compound; space group; case; theory; remark; result
SnPt2STe4Se; Cm; shear strain of +1.5% between the [001] and [010] directions; r²SCAN+D3(BJ); -; "D(E) averaged from about 0.2 eV below to about 0.2 eV above E_F 0.156 states/eV per atom; E_strained − E_unstrained 0.199 meV/atom; tangential stress 0.165 GPa"
MoCo2NiSi5; Cm; uniaxially strained by +0.5% along [001]; OFR2; -; D(E) averaged from about 0.2 eV below to about 0.2 eV above E_F 0.128 states/eV per atom
SrTiH4; R-3m; P = 2 GPa; HSE; -; D(E) averaged from about 0.2 eV below to about 0.2 eV above E_F 0.184 states/eV per atom
Ru3Pt; Imm2; -; GGA-PBEsol; -; "D(E) averaged from about 0.2 eV below to about 0.2 eV above E_F 1.062 states/eV per atom; average v_F 3.943 10⁵ m/s; G_VRH 155.7 GPa; Hill-averaged Young's modulus 404.0 GPa; ν (Hill average) 0.298; longitudinal wave velocity of the polycrystalline aggregate 5.990 km/s"
Ru2NiAl3; P4/mmm; -0.8% uniaxial strain along [001]; LAK; -; D(E) averaged from about 0.2 eV below to about 0.2 eV above E_F 0.523 states/eV per atom
Zr2Ag2Tl3Sn; Fmmm; -; HISS; -; D(E) averaged from about 0.2 eV below to about 0.2 eV above E_F 0.347 states/eV per atom
Sr2VPtO6; Fm-3m; -; rSCAN; doubtful; D(E) averaged from about 0.2 eV below to about 0.2 eV above E_F 0.540 states/eV per atom
Ti5Co4Ag; P4/mmm; uniaxially strained by +1% along [110]; r²SCAN; -; "D(E) averaged from about 0.2 eV below to about 0.2 eV above E_F 0.624 states/eV per atom; degree of spin polarisation around E_F 56.18 %; maximum site-projected spin moment 1.247 Bohr magnetons"